At the GGA-PBEsol level, interstitial fluorine in a stack of a-HfO₂ and a-SiO₂ between (001)-oriented TiN electrodes, enriched by 1.7 O atoms per nm² (2.6 Å inside the electrode from interface 1 (with the amorphous HfO2), 8.6×10¹³ per cm²) (remark: one site in one model; another form of the defect shifts it differently; only its sign was checked against measurements) shows a shift of the electron barrier (positive if the effective work function rises) of 0.00 eV.